formula, symmetry, case, theory, mean distance to the nearest neighbour [Å], mean distance from the Ti site to its 6 nearest neighbours [Å]
CrTi3C2N2, P-6m2, on the lattice of CrMo3C2N2, r²SCAN, 2.108, 2.181